compound  space group  case  theory  result
Pt₃₂C  P4̄3m  spin polarisation off  r2SCAN  E_f 0.05 eV/atom
Zn3Al2Te6  R3  (11-20) surface  r2SCAN+rVV10  E_surf 0.48 J/m²
RbAuS₃  C2/c  -  r2SCAN+rVV10  density ρ 4.69 g/cm3; decomposition energy (negative if stable) 34 meV atom⁻¹; cohesive energy Ec 3.30 eV/atom
beta-Ag₂MoO₄ (100) surface  -  -  r2SCAN  E_surf 0.44 J/m²